BaAuSn in Pnma / r2SCAN meta-GGA / energy of formation -0.75 eV/atom